Calculated properties

Q: What does learned potential, on a structure that it relaxed and DFT didn't give for the (10-11) surface of Ce2Co3Ru [R-3m] (slab: large)?
A: The H2O adsorption energy E_ads by machine-learned force field (MLFF-optimised geometry, not re-optimised with DFT) is -0.82 eV, the NH3 adsorption energy E_ads by machine-learned force field (MLFF-optimised geometry, not re-optimised with DFT) is -0.84 eV and the adsorption energy of H2O relative to that of NH3 from a machine-learned interatomic potential (geometry optimized with the potential, not with DFT) is 0.019 eV.